Relaxed structures from a DFT study of the reaction Co(CO)3(NO)* → Co(CO)2(NO)* + CO* on Co/Si-terminated CoSi(100) precovered with 3.4 CO per nm²

They can include metastable forms and reference structures, such as a clean host or a free molecule. Learned potentials proposed many of the starting structures, and made any amorphous part.

A slab (C4Co48O4Si48), relaxed in rev-vdW-DF2 with the first 48 atoms held:
104
Lattice="12.4992 0 0 -3.1248 9.3744 0 0 0 25" pbc="T T F"
Co 0 2.219 6
Co 6.25 2.219 6
Co 3.125 5.344 6
Co 9.374 5.344 6
Co 0 8.469 6
Co 6.25 8.469 6
Si 0.983 0 6.055
Si 7.232 0 6.055
Si 4.107 3.125 6.055
Si 10.357 3.125 6.055
Si 0.983 6.25 6.055
Si 7.232 6.25 6.055
Si 4.687 0.58 6.874
Si 10.937 0.58 6.874
Co 2.468 1.562 6.929
Co 8.718 1.562 6.929
Si 1.562 3.704 6.874
Si 7.812 3.704 6.874
Co -0.657 4.687 6.929
Co 5.593 4.687 6.929
Si -1.562 6.829 6.874
Si 4.687 6.829 6.874
Co 2.468 7.812 6.929
Co 8.718 7.812 6.929
Co 4.687 2.468 8.21
Co 10.937 2.468 8.21
Co 1.562 5.593 8.21
Co 7.812 5.593 8.21
Co -1.562 8.718 8.21
Co 4.687 8.718 8.21
Si 0.58 1.562 8.264
Si 6.829 1.562 8.264
Si 3.704 4.687 8.264
Si 9.954 4.687 8.264
Si 0.58 7.812 8.264
Si 6.829 7.812 8.264
Co 5.344 0 9.139
Co 11.594 0 9.139
Si 3.125 0.983 9.084
Si 9.374 0.983 9.084
Co 2.219 3.125 9.139
Co 8.469 3.125 9.139
Si 0 4.107 9.084
Si 6.25 4.107 9.084
Co -0.906 6.25 9.139
Co 5.344 6.25 9.139
Si 3.125 7.232 9.084
Si 9.374 7.232 9.084
Co 0.008 2.226 10.423
Co 6.265 2.211 10.42
Co 9.382 5.349 10.427
Co 3.143 5.354 10.425
Co 0.015 8.473 10.419
Co 6.26 8.457 10.419
Si 0.986 0.009 10.488
Si 4.111 3.131 10.484
Si 10.357 3.127 10.496
Si 7.233 6.247 10.505
Si 0.99 6.261 10.491
Si 4.109 9.371 10.495
Si 4.703 0.568 11.293
Si 10.944 0.569 11.303
Co 8.734 1.533 11.299
Co 2.455 1.571 11.338
Si 1.578 3.696 11.293
Si 7.816 3.687 11.305
Co -0.669 4.694 11.348
Co 5.615 4.652 11.31
Si -1.544 6.82 11.292
Si 4.702 6.811 11.304
Co 8.715 7.818 11.346
Co 2.471 7.815 11.359
Co 4.718 2.448 12.582
Co 10.98 2.451 12.621
Co 1.599 5.568 12.591
Co 7.863 5.597 12.633
Co -1.512 8.696 12.595
Co 4.74 8.724 12.615
Si 0.6 1.493 12.862
Si 6.841 1.53 12.862
Si 3.732 4.633 12.864
Si 9.98 4.629 12.879
Si 0.606 7.742 12.864
Si 6.85 7.774 12.88
Si 3.199 0.891 13.422
Si 9.435 0.933 13.441
Co 8.445 3.051 13.417
Si 0.081 4.011 13.431
Co 5.324 6.176 13.408
Si 9.465 7.142 13.434
Si 6.332 4.042 13.468
Si 3.227 7.143 13.47
Co 2.239 2.998 13.56
Co -0.874 6.122 13.568
Co 8.506 9.239 13.565
Co 2.225 9.264 13.552
C 5.466 0.018 15.3
C 11.69 0.001 15.312
C 2.364 3.152 15.304
C -0.78 6.261 15.314
O 5.542 0.123 16.447
O 2.451 3.27 16.45
O 11.743 0.112 16.461
O -0.706 6.379 16.46
